CoAs (space group P63/mmc)
functional: SevenNet-l3i5 (machine-learned potential)
formation enthalpy: -0.3 eV per atom
observed: CoAs (CoP type, Pnma): formation enthalpy -13.6 kcal/mol, or -0.295 eV/atom (298 K)

MnFeSn4 (space group I422)
functional: MACE-MPA-0 (machine-learned potential)
formation enthalpy: 0.0 eV per atom

Mg2SnZnO4 (space group I4mm)
functional: AM05
remark: doubtful
hole eff. mass (directional harmonic avg.): 1.499 mₑ

SiO2 (space group P6222), +1% uniaxial strain along [1-100]
functional: BKS (force field)
E_strained − E_unstrained: 0.582 meV per atom
uniaxial stress (tension positive): 1.348 GPa